Computed values

* low-density amorphous InGaZnO₄ (4.75 g/cm³), O atom (bonded to 2 In and 2 Zn at 2.00 to 2.25 Å), defect-free, quenched sample 5: LAK on r2SCAN geometries (remark: such values missed their lab check; a learned potential made the glass) ¹⁷O NMR quadrupolar coupling parameter C_Q -1.76 MHz
* amorphous InGaZnO_x (In/Ga/Zn molar ratio 2/2/1), 28 Ga atoms, defect-free, quenched sample 5: r2SCAN with semicore states (remark: such values missed their lab check; a learned potential made the glass) overall mean magnitude of the ⁷¹Ga NMR quadrupolar coupling C_Q 17.0 MHz, average absolute ⁷¹Ga NQCC (C_Q) across the 14 sites bonded to 4 O atoms 18.4 MHz, average absolute ⁷¹Ga NQCC (C_Q) across the 12 sites bonded to 5 O atoms 14.3 MHz
* He + Cs system (two neutral atoms in free space), lowest electronic state found, relative to the separate atoms: scalar-relativistic CCSD(T) (remark: not checked against measurements; less sure, as one determinant describes the pair poorly) E_int at R = 0.1 Å 7346.0 eV
* amorphous HfO₂ film surface carrying 6.7 fluorine atoms per nm², reaction Hf* + 4 F* + 3 Zn(C2H5)2(g) → Hf vacancy + HfF(C2H5)3(g) + 3 ZnF(C2H5)(g) at a top Hf atom (originally bonded to 5 F and 1 O), 1.19 nm² cell: HSE06-D3(BJ)//r2SCAN+rVV10 (remark: r2SCAN+rVV10 missed its lab check on which materials etch; one patch of a glass that a learned potential made; the surface is metastable, as it has a lower form) energy change of the overall reaction per etched atom 7.46 eV
* reaction Ru(chd)(CO)* → Ru(chd)* + CO* on Ru(10-11), chd: 1,3-cyclohexadiene: rev-vdW-DF2 (remark: this method missed its lab check; the barrier may be far too high, as the path may not begin at the reactant's lowest pose) energy barrier for the surface reaction from the adsorbed initial state 0.82 eV
* reaction Mo((CH3)3CN)2(N(CH3)2)* → Mo((CH3)3CN)(N(CH3)2)* + (CH3)3CN* on Si-terminated tetragonal MoSi2(112): rev-vdW-DF2 (remark: this method missed its lab check; a lower path, on which other bonds change too, may exist) energy barrier for the surface reaction from the adsorbed initial state 1.11 eV
* wurtzite AlN (P63mc), vacancy of Al next to interstitial H, charge +1, spin 3/2, about Cs symmetry: PBEsol on HSE06 geometries (remark: a state with opposed spins is lower; the ground state is unsure) summed spin population Σρ(Al) 0.07 electrons, summed spin population Σρ(H) 0.04 electrons, summed spin population Σρ(N) 2.89 electrons
* Si, Y interstitial (Yᵢ), net spin 1 μB at charge +2 and 2 μB at charge +1: DD-r2SCAN (remark: the spin is unsure) (+/2+) charge transition level above the VBM 0.56 eV, (+/2+) charge transition level below the CBM 0.59 eV
* Cl–Si bond cleavage in adsorbed SiCl on Co(0001), leaving Cl* and Si*: r2SCAN+rVV10//rev-vdW-DF2 (remark: not checked against measurements) reaction energy E_rxn, non-interacting separate adsorbates -0.19 eV
* (100) face of β-ZrF₄, reaction Zr(CH3)2* + 2 F* → Zr vacancy + ZrF2(CH3)2(g) at a top Zr atom (originally bonded to 6 F), 1.54 nm² cell: ωB97M-V//r2SCAN+rVV10 (remark: not checked against measurements) energy to desorb the etch product 3.37 eV
* skutterudite LaRu₄Sb₁₂, r2SCAN structure: PBEsol + Boltzmann transport with a constant relaxation time (remark: the same calculation in r2SCAN missed its lab check on Hall coefficients for a constant mean free path) ordinary low-field Hall coefficient R_H at 295 K (negative for electrons) 23.4 ×10⁻¹⁰ m³/C
* anatase TiO₂:Mg,W (1 Mg and 1 W at Ti sites, 8-formula-unit cell), lowest arrangement found, stress-free, space group P-42m, the ideal anatase cell's axes a ≤ b: DFT-LDA (remark: the same calculation in PBEsol on the r2SCAN+rVV10 structure missed its lab check) aa component of the electronic dielectric tensor 6.24, ε_∞ (E ∥ b) 6.24, ε^∞_cc 5.77